Computed values

orthorhombic potassium gold sulfide (KAuS5) in Ibam, orthorhombic, P atom occupying a S lattice site (PS), site 16k at 0.21 0.18 0.11, in the growth that favours it most; r2SCAN with HSE06 band edges; ΔHf (EF = E_VBM + Eg/2): 2.30 eV
gamma-Nb5Si3, dilute Sb impurity; r²SCAN (remark: it replaces Si; with a chemical potential of -1.37 eV for the replaced atom); solution energy relative to the elemental solute: 0.05 eV
rutile MgF2 in P42/mnm, interstitial Cu; r2SCAN with HSE06 band edges; emission FWHM at 300 K for electron capture in charge state +2: 0.89 eV
tetragonal intermetallic Ni4Ir3 in I4/mmm, tetragonal, (103)-oriented surface, Ni-terminated, with Ni and Ir beneath; r²SCAN; surface energy per unit area: 2.46 J m-2
cubic lithium aluminum nitride (Li3AlN2) in Ia-3, cubic, N vacancy defect (VN), site 8a at 0 0 0; DD-RSH-CAM; triple donor level (3+/2+) above Ev: 0.86 eV; triple donor level (3+/2+) below Ec: 4.30 eV; double donor level (2+/+) above Ev: 1.58 eV; double donor level (2+/+) below Ec: 3.58 eV; donor level (+/0) above Ev: 4.63 eV; donor level (+/0) below Ec: 0.53 eV
sapphire (Al2O3), C atom occupying an Al lattice site adjacent to a Ca atom occupying an Al lattice site (CAl–CaAl); PBE0 (remark: the host may rearrange around C_Al–Ca_Al(+2)); triple donor level (3+/2+) above Ev: 0.50 eV; double donor level (2+/+) above Ev: 1.04 eV
orthorhombic BaCaMgAsP in Cmc21, orthorhombic, C atom occupying an As lattice site (CAs); r2SCAN+rVV10 with HSE06 band edges; PL FWHM (300 K, hole capture, initial charge -1): 0.32 eV
Sr2CaPd4Sb3 in P-4m2, (112) surface, ending in Sb over Pd; r²SCAN; change in distance of the outermost Sb atoms from the slab midplane on relaxation: 0.13 Å
orthorhombic intermetallic BaSr3Pd in Pmn21, orthorhombic; r2SCAN+rVV10; E_exf: 45.1 meV/Å^2; energy of exfoliation: 280 meV atom⁻¹; single-layer work function Φ: 2.47 eV; monolayer thickness between outermost atomic centers: 5.16 Å; repeat distance per layer in the bulk: 7.53 Å
Cu2HgSnSeS3 in Cm, F on S's site, site 2a at 0.89 0 0.77, in the growth that favours it most; r2SCAN with HSE06 band edges (remark: further charges may be stable); formation energy (charge +1, Fermi level at VBM): 0.61 eV; formation energy (charge -1, Fermi level at VBM): 1.75 eV; formation energy (charge -2, Fermi level at VBM): 3.30 eV
Fe2Si in P-3m1, dilute Sb solute; r²SCAN (remark: it replaces Si); solution energy at the solubility limit: 2.34 eV; volume difference relative to the pure host: 9.9 Å³ per solute atom
cubic Ge in Fd-3m, cubic, interstitial Cr diffusion, diamond-cubic, 1+ charge state, unpaired electrons: 5; r²SCAN; migration energy (Em) for three-dimensional transport: 0.41 eV